{"formula": "Ca3Cu2Ni2As4", "sg": "#164", "case": "neutral Ni vacancy, 33-atom cell, from the pure elements", "xc": "OFR2", "remark": "doubtful: it includes the strain energy of another functional's geometry", "energy of formation [eV]": 1.32}
{"formula": "MnNi3TeSe3", "sg": "#160", "xc": "MACE-MPA-0 (machine-learned potential)", "volume per atom [Å³ per atom]": 20.1}
{"formula": "Sc4NiCu2Ga", "sg": "R-3m", "case": "neutral Ni-on-Ga antisite, 32-atom cell", "xc": "BEEF-vdW", "electronic density of states near the Fermi level (within about 0.4 eV) [states/eV per atom]": 0.762}
{"formula": "Co2Pd5AuNi6", "sg": "C2", "xc": "PBEsol", "calculated band gap Eg [eV]": 0.00}
{"formula": "V5Mo2", "sg": "#12", "xc": "LDA", "remark": "doubtful: it includes the strain energy of another functional's geometry", "E_f [eV per atom]": -0.08}
{"formula": "Sr8PtBi5", "sg": "I-4", "case": "neutral Pt interstitial, 28-atom cell, from the pure elements", "xc": "r²SCAN", "energy of formation [eV]": -0.52}
{"formula": "Mn4PdNi5", "sg": "#47", "xc": "SevenNet-l3i5 (machine-learned potential)", "remark": "doubtful: it relaxed to a cell whose proportions differ from the given one's by over 8%", "E_f [eV per atom]": -0.07}
{"formula": "Pd5Ag2Au2Sn3", "sg": "#44", "xc": "r²SCAN", "calculated band gap Eg [eV]": 0.00}
{"formula": "Nb2Co3Ag", "sg": "#40", "case": "(010) slab, 12.4 Å film", "xc": "r²SCAN", "work function [eV]": 3.94}
{"formula": "Cr3WMo2C6", "sg": "#156", "xc": "optB86b-vdW", "electronic density of states near the Fermi level (within about 0.4 eV) [states/eV per atom]": 0.310}
{"formula": "Y3Sc2Sb3", "sg": "P63/mcm", "xc": "r²SCAN", "cell length a [Å]": 8.778, "c-axis lattice parameter [Å]": 6.133}
{"formula": "GeSi2", "sg": "P21/m", "case": "(100) surface, 11.0 Å film, hydrogen-capped", "xc": "r²SCAN", "ionization potential [eV]": 5.01}